Formula, Symmetry, Method, Mean atomic volume [A^3/atom]
CaLaS2, P4/mmm, vdW-DF3-opt2, 24.0